Calculated properties

1. zincblende GeSi, iron incorporated on the silicon sublattice (Fe_Si): DD-RSH-CAM (remark: less sure for a partly filled d or f shell; this method missed its lab check) (−/0) level relative to the valence band maximum 0.49 eV, (−/0) level's depth below the conduction band minimum 0.52 eV
2. hexagonal MoTe2, tin incorporated on the tellurium sublattice (Sn_Te): DD-RSH-CAM (remark: a charge may not be stable) (−/0) level relative to the valence band maximum 0.67 eV, (−/0) level's depth below the conduction band minimum 0.47 eV, (2−/−) level relative to the valence band maximum 0.88 eV, (2−/−) level's depth below the conduction band minimum 0.26 eV
3. baddeleyite-type HfO2, boron in an interstitial position (B_i), spin-polarized, total moment 0 μB at charge state +3 and 1 μB at charge state +2, not the lowest-energy structure but a metastable one at charge state +3: DD-r2SCAN (remark: one charge is never the lowest (negative U)) (2+/3+) level relative to the valence band maximum 4.57 eV, (2+/3+) level's depth below the conduction band minimum 2.01 eV
4. C_Sn defect in a free-standing 1T-SnS2 monolayer: r2SCAN+rVV10 (remark: such values missed their lab check) (0/2+) level relative to the valence band maximum 0.37 eV, (0/2+) level's depth below the conduction band minimum 1.58 eV, (+2/0) charge transition level relative to the vacuum level -6.74 eV
5. β-Ga2O3, phosphorus incorporated on the gallium sublattice (P_Ga), 4i lattice site, nearest-neighbour shell of 4 O atoms, mean separation 1.85 Å: r2SCAN with HSE06 band edges + a hydrogenic model with r2SCAN's band mass (remark: the host's gap may be too narrow) (+/2+) level relative to the valence band maximum 4.08 eV, (+/2+) level's depth below the conduction band minimum 0.12 eV, (0/+) level relative to the valence band maximum 4.17 eV, (0/+) level's depth below the conduction band minimum 0.03 eV
6. greenockite (CdS), arsenic incorporated on the sulfur sublattice (As_S): DD-RSH-CAM (remark: this method missed its lab check) (+/3+) level relative to the valence band maximum 0.85 eV, (+/3+) level's depth below the conduction band minimum 1.96 eV, (0/+) level relative to the valence band maximum 0.91 eV, (0/+) level's depth below the conduction band minimum 1.90 eV, (−/0) level relative to the valence band maximum 1.39 eV, (−/0) level's depth below the conduction band minimum 1.42 eV; vs measured: CdS (P63mc): defect level above the valence band 750 meV (for As, acceptor)
7. Fe substitution at W paired with a neighbouring H adatom, free-standing 2D 2H-WS2: HSE06 (remark: such values missed their lab check) (0/+) level relative to the valence band maximum 0.44 eV, (0/+) level's depth below the conduction band minimum 1.92 eV, (+1/0) charge transition level relative to the vacuum level -5.67 eV, (−/0) level relative to the valence band maximum 1.43 eV, (−/0) level's depth below the conduction band minimum 0.93 eV, (0/-1) charge transition level relative to the vacuum level -4.68 eV
8. Sb atom adsorbed on the surface of a freestanding 1T-PtS2 monolayer: dielectric-dependent range-separated hybrid r2SCAN (remark: a charge is only barely stable; such values missed their lab check) (+/2+) level relative to the valence band maximum 0.00 eV, (+/2+) level's depth below the conduction band minimum 3.16 eV, (+2/+1) charge transition level relative to the vacuum level -7.26 eV
9. theta-Al2O3 [C2/m], vacancy of O next to a vacancy of O, in its lowest form at each charge: r2SCAN (remark: its two charges lie on unlike sites or axes; not checked against measurements) (−/0) level relative to the valence band maximum 5.46 eV, dε(0/-1)/dP, referenced to the VBM 16 meV/GPa, ∂(E_CBM − ε(0/-1))/∂P 28 meV/GPa
10. InGaZnO4 [P2/m, #10], missing oxygen atom neighboring hydrogen in an interstitial position (v_O–H_i), cations ordered, O site, first shell of 1 Ga + 3 In with mean distance 2.15 Å, m_tot = 0 μB at q = +3 and 1 μB at q = +2, metastable (not lowest-energy) state at q = +2: r2SCAN (remark: one charge is never the lowest (negative U); the pair isn't bound at some charges; this method missed its lab check) (2+/3+) level relative to the valence band maximum 1.57 eV, (2+/3+) level's depth below the conduction band minimum 0.22 eV
11. C [Fd-3m], As on C's site next to O on C's site, in its lowest form at each charge: DD-r2SCAN (remark: the pair may not be bound) (+/2+) level relative to the valence band maximum 0.59 eV, dε(+2/+1)/dP, referenced to the VBM -6 meV/GPa, ∂(E_CBM − ε(+2/+1))/∂P 11 meV/GPa
12. zincblende AlAs, cobalt in an interstitial position (Co_i): r2SCAN with HSE06 band edges (remark: a lower state may be missing; less sure for a partly filled d or f shell; a charge may not be stable) (0/+) level relative to the valence band maximum 1.83 eV, (0/+) level's depth below the conduction band minimum 0.26 eV, (−/0) level relative to the valence band maximum 1.97 eV, (−/0) level's depth below the conduction band minimum 0.12 eV
13. wurtzite AlN, manganese in an interstitial position (Mn_i): HSE06 (remark: a lower state may be missing; less sure for a partly filled d or f shell; the host's gap may be too narrow; this method missed its lab check) (2+/3+) level relative to the valence band maximum 0.55 eV, (2+/3+) level's depth below the conduction band minimum 5.04 eV, (+/2+) level relative to the valence band maximum 2.73 eV, (+/2+) level's depth below the conduction band minimum 2.87 eV, (0/+) level relative to the valence band maximum 4.64 eV, (0/+) level's depth below the conduction band minimum 0.95 eV
14. YAG (Y3Al5O12) [Ia-3d], As on O's site: DD-RSH-CAM (remark: an unsure finite-size correction; the host's gap may be too wide; this method missed its lab check) (3+/5+) level relative to the valence band maximum 3.52 eV, (3+/5+) level's depth below the conduction band minimum 4.57 eV
15. ScAl7N8 [Cm, #8], ruthenium in an interstitial position (Ru_i), chemically ordered alloy: r2SCAN with HSE06 band edges (remark: a lower state may be missing; not converged with the cell's size; less sure for a partly filled d or f shell; a charge may not be stable; the host's gap may be too narrow) (−/0) level relative to the valence band maximum 3.64 eV, (−/0) level's depth below the conduction band minimum 1.71 eV
16. 4H-SiC, carbon interstitial (C_i), ground-state configuration in each charge state: HSE06 (remark: not checked against measurements) (+/2+) level relative to the valence band maximum 0.95 eV, dε(+2/+1)/dP, referenced to the VBM 4 meV/GPa, ∂(E_CBM − ε(+2/+1))/∂P -2 meV/GPa
17. α-quartz SiO2, gold in an interstitial position (Au_i), spin magnetic moments of 0 and 1 μB in charge states +1 and 0, respectively: DD-r2SCAN (remark: one charge is never the lowest (negative U)) (0/+) level relative to the valence band maximum 6.96 eV, (0/+) level's depth below the conduction band minimum 3.62 eV
18. monoclinic As2Se3 [P2_1/c, #14], magnesium in an interstitial position (Mg_i): HSE06 (remark: not converged with the cell's size; a lower state may be missing; this method missed its lab check) (0/2+) level relative to the valence band maximum 1.48 eV, (0/2+) level's depth below the conduction band minimum 0.58 eV
19. α-Si3N4 [P31c], interstitial Pd: HSE06 (remark: a lower state may be missing; less sure for a partly filled d or f shell; a charge may not be stable; the carriers may be the host's own; the host's gap may be too narrow; this method missed its lab check) (4−/2−) level relative to the valence band maximum 5.90 eV, (4−/2−) level's depth below the conduction band minimum 0.23 eV
20. Al on Se's site in free-standing monolayer 2H-WSe2: r2SCAN+rVV10 (remark: such values missed their lab check) (2−/−) level relative to the valence band maximum 2.26 eV, (2−/−) level's depth below the conduction band minimum -0.56 eV, (-1/-2) charge transition level relative to the vacuum level -3.09 eV
21. wurtzite GaN [P6_3mc, #186], ruthenium in an interstitial position (Ru_i), ground-state configuration in each charge state: HSE06 (remark: the spin is unsure; not checked against measurements) (0/2+) level relative to the valence band maximum 2.57 eV, dε(+2/0)/dP, referenced to the VBM 24 meV/GPa, ∂(E_CBM − ε(+2/0))/∂P 14 meV/GPa
22. alpha-GeSe, ruthenium incorporated on the germanium sublattice (Ru_Ge): HSE06 (remark: less sure for a partly filled d or f shell; a charge may not be stable) (−/0) level relative to the valence band maximum 1.00 eV, (−/0) level's depth below the conduction band minimum 0.37 eV, (2−/−) level relative to the valence band maximum 1.11 eV, (2−/−) level's depth below the conduction band minimum 0.25 eV
23. zincblende AlP, tin incorporated on the phosphorus sublattice (Sn_P): HSE06 (remark: not checked against measurements) (0/+) level relative to the valence band maximum 0.69 eV, (0/+) level's depth below the conduction band minimum 1.59 eV, (−/0) level relative to the valence band maximum 1.23 eV, (−/0) level's depth below the conduction band minimum 1.05 eV
24. Na_In point defect in suspended monolayer InSe: HSE06 (remark: the same atoms are lower as another defect; one charge is never the lowest in HSE06 (negative U); a charge is only barely stable; such values missed their lab check) (+/2+) level relative to the valence band maximum 0.29 eV, (+/2+) level's depth below the conduction band minimum 1.98 eV, (+2/+1) charge transition level relative to the vacuum level -6.15 eV
25. Cr on Mo's site beside a vacancy of S in free-standing monolayer 2H-MoS2: r2SCAN+rVV10 (remark: such values missed their lab check) (0/+) level relative to the valence band maximum -0.07 eV, (0/+) level's depth below the conduction band minimum 1.83 eV, (+1/0) charge transition level relative to the vacuum level -6.23 eV, (−/0) level relative to the valence band maximum 1.05 eV, (−/0) level's depth below the conduction band minimum 0.72 eV, (0/-1) charge transition level relative to the vacuum level -5.11 eV
26. HfZrO4 [Pc], vacancy of O, on the O site with 2 Hf + 2 Zr neighbours at a mean 2.19 Å, net spin 1 μB at charge +1 and 0 μB at charge 0, in a metastable form at charge +1: DD-r2SCAN (0/+) level relative to the valence band maximum 4.26 eV, (0/+) level's depth below the conduction band minimum 2.07 eV
27. fluorite CeO2, nitrogen incorporated on the oxygen sublattice (N_O): DD-RSH-CAM (remark: r2SCAN misplaces the host's 4f levels; an unsure finite-size correction; this method missed its lab check) (4+/5+) level relative to the valence band maximum 1.79 eV, (4+/5+) level's depth below the conduction band minimum 3.34 eV
28. an extra In atom in hydrogenated amorphous silicon carbide (SiC:H) with 42% H, mean over cells' lowest sites: PBEsol on r2SCAN geometries (remark: not checked against measurements; the glass is a bond-switching model) (0/+) level relative to the valence band maximum 1.45 eV
29. CuAu-ordered GaAlAs2 [P-4m2], Mg on Al's site, an ordered alloy: HSE06 + a hydrogenic model with r2SCAN's band mass (remark: not checked against measurements) (−/0) level relative to the valence band maximum 0.04 eV, (−/0) level's depth below the conduction band minimum 1.81 eV
30. selenium vacancy in free-standing single-layer 1T-HfSe2: r2SCAN+rVV10 (remark: a shallow level, mostly set by the cell's size; depends on the cell's size; such values missed their lab check) (+/2+) level relative to the valence band maximum 0.46 eV, (+/2+) level's depth below the conduction band minimum 0.49 eV, (+2/+1) charge transition level relative to the vacuum level -5.43 eV, (0/+) level relative to the valence band maximum 0.76 eV, (0/+) level's depth below the conduction band minimum 0.19 eV, (+1/0) charge transition level relative to the vacuum level -5.13 eV
31. cubic Y2O3 [Ia-3, #206], fluorine incorporated on the oxygen sublattice neighboring nitrogen incorporated on the oxygen sublattice (F_O–N_O), ground-state configuration in each charge state: HSE06 (remark: its two charges lie on unlike sites or axes; not checked against measurements) (0/+) level relative to the valence band maximum 2.13 eV, dε(+1/0)/dP, referenced to the VBM -1 meV/GPa, ∂(E_CBM − ε(+1/0))/∂P 30 meV/GPa
32. anatase TiO2 [I41/amd], Co on Ti's site, in its lowest form at each charge: HSE06 (remark: not checked against measurements) (2−/−) level relative to the valence band maximum 2.38 eV, dε(-1/-2)/dP, referenced to the VBM 23 meV/GPa, ∂(E_CBM − ε(-1/-2))/∂P -24 meV/GPa